DFT results

crystal  symmetry  case  theory  result
ZrOTe  P4/nmm, #129  temperature: 300  Boltzmann equation in the hybrid HSE06+D3  average κ<sub>L</sub> at room temperature (HSE06, BTE) 11.31 W/(m K); min. principal κ<sub>L</sub> (300 K, BTE, HSE06) 2.81 W/(m K); max-to-min anisotropy ratio of the phonon thermal conductivity at room temperature from HSE06 BTE calculations 5.54; mean relative phonon linewidth at room temperature (BTE, HSE06) 1.30 %; HSE06 BTE fraction of phonon thermal conductivity arising from intermode tunneling at room temperature 1.00 %
BaSr2MgSi2O8  P-3m1  -  r²SCAN, Reuss's bound at 300 K  r2SCAN Reuss-averaged bulk modulus at room temperature 103.5 GPa
KGe<sub>3</sub>As<sub>3</sub>  Pnma, #62  temperature: 30  Boltzmann equation in r²SCAN+rVV10  average lattice thermal conductivity at 30 K from the Boltzmann transport equation with r2SCAN 41.53 W/(m K); 30 K lattice thermal conductivity (LTC) in the lowest-κ direction from r2SCAN Boltzmann transport calculations 6.77 W/(m K); lattice thermal conductivity anisotropy ratio κ<sub>max</sub>/κ<sub>min</sub> at 30 K (BTE, r2SCAN) 13.72; mean relative phonon linewidth at 30 K (BTE, r2SCAN) 0.06 %; wave-like tunneling fraction of the lattice thermal conductivity at 30 K from the Boltzmann transport equation with r2SCAN 0.04 %
Rb2MnO4  Pnma  -  r²SCAN+U  density 3.75 g cm⁻³; signed distance to the hull of all other phases (positive above) -27 meV atom⁻¹